DFT results

Calculations on the reaction Si-O + HBr → Si-Br + H-O of one molecule with one Si-O bond in organosilicate glass (SiCOH) in porous form (methyl:Si = 2:3, cell formula Si27C18O45H54) (at a typical Si–O–Si linkage of 143°, breaking bond 1.61 Å, target Si bonded to 4 O, leaving O to 2 Si) with r2SCAN+rVV10 (remark: the glass is a bond-switching model) yield a zero-point vibrational energy correction for the pre-reactive complex with respect to the separated molecule and glass of 0.04 eV and a ZPE correction to the reaction energy (from the gas-phase molecule and pristine glass) of 0.13 eV.